Calculated properties

formula & symmetry & case & functional & remark & result \\
\hline
ordered Si$_{0.5}$Ge$_{0.5}$ & F$\bar{4}$3m, #216 & lattice Ge atom given an initial recoil energy, 17.2 eV PKA bonded to 4 Si, 144-atom supercell, 0 K, recoil along [-0.08 -1 -0.75], 33° from the direction to a bonded neighbor, impact parameter 0.6 Å relative to the Ge atom 3.9 Å ahead, single trajectory & HSE06 on r2SCAN geometries & not checked against measurements & max. PE over trajectory frames (perfect lattice taken as zero) 14.73 eV \\
amorphous SiO2 with 4.1 OH per nm² & - & reaction O-H* + GeH4 → O-GeH3* + H2, 1.45 nm² cell & optB88-vdW//r2SCAN+rVV10 & r2SCAN+rVV10 missed its lab check on barriers; one patch of a glass that a learned potential made; the adsorbed and transition states count from slightly different forms of the surface; the slab has a lower form & E$_{a}$ from the adsorbed state 1.61 eV \\
the reaction CH3O* → HCHO* + H* on Si-terminated TaSi2(10-12) & - & - & r2SCAN+rVV10//rev-vdW-DF2 & the same calculation in rev-vdW-DF2 missed its lab check & barrier height from the adsorbed reactant to the transition state 1.64 eV \\
[MoO$_{2}$(C$_{2}$H$_{2}$O$_{4}$)(C$_{2}$O$_{4}$)(OH)]− in water & - & distorted octahedral, singlet, ligand bound by 3 carboxyl O, protonated at carboxyl O ×2; ligand, in any protonation state: oxalate & ωB97M-V/SMD//B3LYP-D4 with no outer waters & - & lowest Wiberg bond index (WBI) among the Mo–carboxyl O bonds 0.12; highest Mo–O(carboxyl) Wiberg bond order 0.49; lowest Mo–oxo Wiberg bond index 1.75; maximum Mo–O(oxo) Wiberg bond index (WBI) 1.79; Mo-OH bond order (Wiberg) 0.67 \\
amorphous InGaZnO4 of low density (5.24 g/cm³) & - & 12 O atoms (those within 4 Å of the defect) at an O vacancy holding one H (charge -1; as H on metal; the missing O was bonded to 2 In, 1 Ga and 1 Zn; nearest metals Zn at 1.8 Å, Ga at 1.9 Å, In at 2.0 Å, In at 2.6 Å and In at 3.8 Å) & r2SCAN & not checked against measurements; a learned potential made the glass; it may ionize in a larger cell; metals trap two of the electrons, and in HSE06 such forms are almost never as stable as charge +1; without the cell's charged background, about 0.2 eV higher per unit of positive charge & mean O 1s ΔBE (initial state, same atoms, defective minus defect-free) -0.10 eV \\
(Al, Y)-codoped Hf$_{0.5}$Zr$_{0.5}$O$_{2}$ in the antipolar Pbca structure (3.12% and 3.12% cation substitution, respectively, with compensating vacancies at 1.56% of O sites) & - & zero pressure, one Hf$_{15}$Zr$_{15}$AlYO$_{63}$ SQS & HSE06 on r2SCAN+rVV10 geometries & not checked against measurements & theoretical energy band gap (counting any defect levels) 5.44 eV \\
amorphous indium gallium zinc oxide with an atomic ratio of In:Ga:Zn = 3:1:1 & - & H atom (neighbours Ga at 1.66 Å (which has 4 O), In at 2.03 Å (4 O), In at 2.37 Å (5 O); nearest O at 2.18 and 2.44 Å) at an O vacancy holding one H (charge -1; as H on metal; the missing O was bonded to 3 In and 1 Ga; nearest metals Ga at 1.4 Å, In at 2.0 Å, In at 2.5 Å, In at 3.6 Å and Ga at 3.9 Å) & LAK on r2SCAN geometries & such values missed their lab check, which had only other elements; a learned potential made the glass; metals trap two of the electrons, and in HSE06 such forms are almost never as stable as charge +1 & ²H quadrupole coupling constant C_Q 0.043 MHz; asymmetry parameter η of the electric field gradient tensor 0.52 \\
W(110) (clean surface) & - & pentakis(dimethylamido)tantalum adsorbed on a full inhibitor layer of acetylacetone (enol) (bound by Hacac → C5H7O2* + ½ H2; 2.7 per nm²), less one molecule per cell,, 1.48 nm² slab cell, gas phase at 10 Pa & transition-state theory on r2SCAN+rVV10 & not checked against measurements; with estimated vibrations & log10 of the equilibrium fractional coverage by the intact molecule at 250 °C, ignoring reactions -6.0 \\
gas-phase ion-pair formation e⁻ + InMe2(CH2Ph) → InMe(CH2Ph)⁺ + CH3⁻ + e⁻ & - & - & ωB97M-V//ωB97X-D3(BJ) & not checked against measurements & thermochemical threshold at 0 K 8.40 eV \\
Al$_{2}$O$_{3}$ on (110) In$_{0.5}$Ga$_{0.5}$As & - & model's 6 O atoms bonded to two Al in the amorphous Al2O3 in a stack & PBEsol on HSE06 geometries & atoms' shifts narrowly missed their lab check; one small model of the interface; the alloy is an ordered stand-in & average initial-state oxygen 1s core-level binding energy shift with respect to the mean line position within the amorphous Al$_{2}$O$_{3}$ -1.45 eV; minimum O 1s binding-energy shift in the initial-state approximation, referenced to the mean line inside the amorphous Al$_{2}$O$_{3}$ layer -1.65 eV; maximum O 1s binding-energy shift in the initial-state approximation, referenced to the mean in the amorphous Al$_{2}$O$_{3}$ interior -1.21 eV \\
hcp Co & - & substitutional cadmium (CdCo) & PBEsol & the same calculation in RPBE missed its lab check & minimum principal component of the elastic dipole tensor (positive = expansive) 11.7 eV; second-largest principal component of the elastic dipole tensor (positive if the defect expands the lattice) 11.7 eV; highest principal component of the elastic dipole tensor, P$_{max}$ (positive for expansion of the host) 12.2 eV \\
monoclinic ZrO$_{2}$ & - & magnesium on the zirconium site (MgZr), charge -2, atom: Zr with 7 O at 1.98 to 2.33 Å, 3.8 Å from the defect & HSE06 ΔSCF on r2SCAN geometries & such values missed their lab check, which had only other elements & Zr 3d core-level shift (CLS) referenced to the ideal bulk crystal -0.52 eV \\
neutral Ar atom interacting with a neutral La atom in vacuum & - & lowest electronic state found, classical scattering, repulsive part of the potential, vs. center-of-mass energy & scalar-relativistic MP2 & not checked against measurements; less sure, as one determinant describes the pair poorly & σ$_{m}$ at 100 eV 5.00 Å²; σ$_{m}$ at 300 eV 2.93 Å²; σ$_{m}$ at 1000 eV 1.44 Å²; σ$_{m}$ at 3000 eV 0.705 Å² \\
a-SiCN:H with 39 at.% H (modeled as Si$_{36}$N$_{22}$C$_{28}$H$_{54}$) & - & reaction Si-H + NH3 → Si-NH2 + H2 of one molecule with one Si-H bond, 3 typical bonds, averaged & rev-vdW-DF2 on r2SCAN+rVV10 geometries & barely checked against measurements; the glass is a bond-switching model; probably about 0.2 eV too low, to judge by coupled cluster on molecules; at some sites it includes a lasting rearrangement of the glass & TS energy (relative to the isolated molecule and bare glass) 1.72 eV \\
the reaction TaH2* → TaH* + H* on N-terminated ε-TaN(10-11) & - & - & rev-vdW-DF2 & this method missed its lab check; no saddle, as the path falls straight to the products & energy barrier of the proposed pathway from the adsorbed reactant 0.43 eV \\
charge-compensated W-doped polar orthorhombic Hf$_{0.5}$Zr$_{0.5}$O$_{2}$ (Pca2_1) with W on 6.25% and vacancies on 3.12% of the cation sites & - & zero pressure, one Zr$_{15}$Hf$_{14}$W$_{2}$O$_{64}$ SQS & r2SCAN+rVV10 & not checked against measurements & ⟨ε$_{∞}$⟩ 5.00 \\
N(CH$_{3}$)$_{2}$ adsorbate on (021)-oriented C49 TiSi$_{2}$ terminated by its Si plane (lattice constants a < c < b) & - & - & rev-vdW-DF2 & this method missed its lab check & ΔE$_{f}$ (vs. CH$_{4}$(g), NH$_{3}$(g), H$_{2}$(g)) 0.66 eV \\
dissociative electron capture by gaseous SiH$_{3}$ to give SiH$_{2}$ + H⁻ & - & - & CCSD(T)//ωB97X-D3(BJ) & not checked against measurements & thermochemical threshold at 0 K 2.21 eV \\
monoclinic HfO2(010) between W(110) electrodes with 5.6 more O per nm² & - & Hf atom (bonded to 7 O at 2.00 to 2.30 Å; bonded to the added O; 2.7 Å into the monoclinic HfO2(010) from the electrode's outer plane) at interstitial O (1.5 Å into the monoclinic HfO2(010) from the electrode's outer plane) in a stack & r2SCAN & one small model of the interface & net atomic charge of Hf from Bader analysis of the ground state 2.64 e; electron gain on the core-hole atom in bands within about 1 eV of the Fermi level 0.43 \\
Ti(CH$_{2}$)(CH$_{3}$)(ads) → Ti(CH$_{3}$)(ads) + CH$_{2}$(ads) on mixed-terminated (N/Ti) TiN(100) & - & - & harmonic transition-state theory on r2SCAN+rVV10//rev-vdW-DF2 & the same calculation in rev-vdW-DF2 missed its lab check on barriers & log₁₀ of the forward rate constant k$_{f}$ (s⁻¹) at 200 °C -11.3; log₁₀ of the forward rate constant k$_{f}$ (s⁻¹) at 300 °C -7.1; log₁₀ of the forward rate constant k$_{f}$ (s⁻¹) at 400 °C -4.1; log₁₀(k_−1/s⁻¹), reverse step, per site with θ = 1 for each reacting adsorbate, T = 300 °C 11.0 \\
amorphous indium gallium zinc oxide with an atomic ratio of In:Ga:Zn = 1:3:6 & - & Zn atom (bonded to 5 O; 2.75 Å from the defect) at interstitial H (charge -1; as a hydroxyl; nearest metals Ga at 2.4 Å, Zn at 2.5 Å, Zn at 2.6 Å, Zn at 2.7 Å and Ga at 2.9 Å) & r2SCAN & not checked against measurements; a learned potential made the glass; metals trap two of the electrons, and in HSE06 such forms are almost never as stable as charge +1; includes a lasting rearrangement of the glass; without the cell's charged background, about 0.2 eV higher per unit of positive charge; with the core hole its sign may differ & initial-state Zn 1s core-level shift (CLS) from the mean Zn binding energy in the defect-free film 0.48 eV; ΔE$_{B}$(Zn 1s, initial state) with respect to the same site in the defect-free cell 0.28 eV \\
neutral In atom interacting with a neutral Xe atom in vacuum & - & head-on impact, CM-frame energies, lowest electronic state obtained & scalar-relativistic Hartree-Fock & not checked against measurements & minimum approach distance at an energy of 1 eV 2.813 Å; minimum approach distance at an energy of 3 eV 2.403 Å; minimum approach distance at an energy of 10 eV 1.986 Å; minimum approach distance at an energy of 30 eV 1.633 Å; minimum approach distance at an energy of 100 eV 1.282 Å; minimum approach distance at an energy of 300 eV 1.012 Å \\
reaction Ir(C2H4)2Cp(g) + 1/2 H2(g) → Ir(s) + CpH(g) + 2 C2H4(g) & - & - & RPBE//rev-vdW-DF2 & this method missed its lab check, putting depositions too far uphill & ΔE$_{elec}$ of reaction -0.34 eV; Gibbs free energy of reaction at 200 °C and 1 bar partial pressure of each gas -1.60 eV; Gibbs free energy of reaction at 300 °C and 1 bar partial pressure of each gas -1.85 eV; Gibbs free energy of reaction at 400 °C and 1 bar partial pressure of each gas -2.10 eV \\
reaction Ru(cyclo[C(CHCH3)CHCHCHCH])* → Ru* + cyclo[C(CHCH3)CHCHCHCH]* on Al-terminated RuAl(100) precovered with 7.4 Al per nm² & - & 1.07 nm² surface supercell & rev-vdW-DF2 & this method missed its lab check on clean surfaces' barriers; an adsorbed state may be short-lived; a lower path, on which other bonds change too, may exist; only an estimate, as no saddle converged & E$_{TS}$ − E(separately adsorbed products) 0.97 eV \\
gaseous OsS⁺ & - & sextet, cation of: osmium monosulfide & B2GP-PLYP-D3(BJ)//ωB97X-D3(BJ) & the doublet is spin-contaminated, so the true gap may differ much; a ground state's spin is unsure & electronic energy of the S = 1/2 state with respect to the S = 5/2 state 0.81 eV \\
Si–N bond cleavage by F⁻ in the silicon nitride cluster model Si(NH$_{2}$)F$_{2}$-NHSiH$_{3}$ in aqueous solution & - & 3 added explicit waters, c(etchant) = 1 mol/L, along the associative path & ωB97M-V/C-PCM//B3LYP-D4 & this method missed its lab check; in ωB97M-V/SMD it lies below a neighboring minimum, so is no barrier from that side & G$_{rel}$ (TS5, H transfer, 25 °C, zero at separated reactants) 3.4 kJ mol⁻¹ \\
Ni & Fm-3m & solute Ag on the (111) surface, unreconstructed, with the B step (close-packed, with a triangular microfacet), on the vicinal (332) surface with terraces 11.3 Å wide, one Ag per 7.3 Å of step, with Ag as an adatom on the terrace, in an hcp hollow & PBEsol & - & atomic magnetic moment of silver 0.0 Bohr magnetons \\
cubic BAs & F$\bar{4}$3m, #216 & germanium on the boron site (GeB), optimal growth conditions for doping, Ge at -0.18 eV and B at -0.24 eV on a chemical-potential scale where the pure elements are 0 & r2SCAN with HSE06 band edges + a hydrogenic model with r2SCAN's band mass & not checked against measurements & defect formation energy at the valence band maximum (q = 0) 2.94 eV \\
aqueous Si(OSi(OH)3)(OH)2-OSi(OH)3 & - & starting species, no attack yet on the dash-marked bond & ωB97M-V/SMD//B3LYP-D4 & - & Wiberg bond order (WBO) of the silicon–oxygen bond to the leaving group 0.71; IAO partial charge of the central Si 1.98 e; IAO atomic charge on the departing O atom -1.02 e; HOMO eigenvalue -11.515 eV; orbital energy of the possibly diffuse LUMO 0.442 eV \\
tetragonal ZrO$_{2}$:Ti (P42/nmc, Ti at 6.25% of cations) & - & coherent with the (111) plane of the polar phase at -3% biaxial strain, in its own most stable orientation, one SQS supercell (Zr$_{30}$Ti$_{2}$O$_{64}$) & PBEsol & not checked against measurements; the tetragonal cell is distorted, and is tetragonal only on average & shortest pseudocubic lattice parameter 5.083 Å; median of the three pseudocubic lattice parameters 5.093 Å; longest cell edge in the pseudocubic setting 5.294 Å \\
a shorted capacitor of wurtzite GaN (0001) between RhAl(110) electrodes & - & 8 cation planes thick, CsCl-type RhAl strained to fit the film, abrupt single-domain model & HSE06 band edges on the r2SCAN+rVV10 line-up & this method missed its lab check; the electrode is strained by up to 7.4%; in GaN, electron barriers came out too high and hole barriers too low & n-type Schottky barrier with polarisation pointing away from the interface 0.94 eV; Φ$_{n}$ (P pointing toward the interface) 1.72 eV; Schottky barrier for holes Φ$_{Bp}$ (P away from the contact) 2.30 eV; hole SBH at the interface on the head side of the polarization vector 1.52 eV \\
Si$_{2}$Cl$_{6}$ adsorbed on amorphous Al$_{2}$O$_{3}$ with 7.2 F per nm² & - & adsorbed as the whole molecule, 0.90 per square nanometre & r2SCAN+rVV10 & one small patch, and a learned potential made the glass; the surface is metastable, as it has a lower form & surface distortion energy 0.08 eV; ΔE$_{def}$ of the adsorbate 0.11 eV; ΔE$_{int}$ of the deformed adsorbate and slab -0.95 eV; change in nonlocal dispersion energy on adsorption -0.51 eV \\